crystal; functional; remark; result
cyclo[C(CH(CH3)2)CHCHC(CH3)(O)CHCH]_ad → cyclo[C(CH(CH3)2)CHCC(CH3)(O)CHCH]_ad + H_ad on the (10-15) surface of Ru; harmonic transition-state theory on rev-vdW-DF2; this method missed its lab check on barriers; "log10 k_fwd (s⁻¹) at 200 °C 7.3; log10 k_fwd (s⁻¹) at 300 °C 8.2; log10 k_fwd (s⁻¹) at 400 °C 8.8; log₁₀(k_−1/s⁻¹), reverse step, per site with θ = 1 for each reacting adsorbate, T = 300 °C 6.3"
the reaction CH3Br* → CH3* + Br* on Mo(111); harmonic transition-state theory on rev-vdW-DF2; this method missed its lab check on barriers; "log10 k_fwd (s⁻¹) at 200 °C 11.6; log10 k_fwd (s⁻¹) at 300 °C 11.8; log10 k_fwd (s⁻¹) at 400 °C 11.9; log₁₀(k_−1/s⁻¹), reverse step, per site with θ = 1 for each reacting adsorbate, T = 300 °C -8.8; log10 of the reactive uptake coefficient per gas-surface collision at T = 300 °C 0.0"